Simulation summary

* Ba$_{3}$Dy$_{2}$O$_{9}$B$_{2}$ in P6$_{3}$/mmc, hexagonal: r²SCAN mass per unit volume 5.89 g/cm3, signed distance to the hull of all other phases (positive above) 157 meV atom⁻¹